Computed values

transition-state theory on r²SCAN+rVV10 gives a single Al atom adsorbed at the B step edge (triangular microfacet) of Ir(111) (remark: this method missed its lab check on barriers; the program warned about an electronic state; the prefactor is assumed, and may be tenfold off) an exchange rate per path for step descent at 25 °C of 20 s⁻¹, an exchange rate per path for step descent at 100 °C of 3800 s⁻¹, an exchange rate per path for step descent at 250 °C of 1.5e+06 s⁻¹ and an exchange rate per path for step descent at 400 °C of 4.3e+07 s⁻¹.
DFT-PBEsol predicts that Pd migration by the vacancy mechanism in Ni (space group Fm-3m) (path: the lowest for long-range travel, on Ni's site, paired with a vacancy of Ni) has a diffusion barrier of 1.16 eV.
r²SCAN+rVV10 gives the non-polar Pbcn phase of HfO2 with 3.12% of the cations replaced by Si and 3.12% by Ce (stress-free, one quasi-random Hf30SiCeO64 cell) (remark: not checked against measurements) a computed electronic band gap (counting any defect levels) of 2.51 eV.
r²SCAN with semicore states gives an O atom (bonded to 3 In and 1 Zn at 2.03 to 2.21 Å) in a-InZnO (In:Zn = 2:1) (defect-free, quenched sample 3) (remark: such values missed their lab check; a learned potential made the glass) a C_Q(¹⁷O) of -2.35 MHz.